compound, space group, method, remark, formation energy from the elements [eV/atom]
cubic CoMnNbHf, "F-43m, No. 216", r²SCAN+rVV10, doubtful: it includes the strain energy of another functional's geometry, -0.1
hexagonal Sn3Ni10, "P6_3/m, No. 176", LDA, doubtful: it includes the strain energy of another functional's geometry, -0.1